Simulation summary

Crystal  Space group  Case  Method  Result
In3Te4  R-3m  +4.5% shear strain between [11-20] and [0001]  LDA  density of states N(E) averaged over approximately E_F ± 0.2 eV 0.214 states/eV per atom
monoclinic Fe₂Pt₃Ni₂  Cm, monoclinic  -  r2SCAN  density of states N(E) averaged over approximately E_F ± 0.2 eV 0.790 states/eV per atom; DOS spin polarization near E_F -58.35 %; maximum site-projected spin moment 3.169 μ_B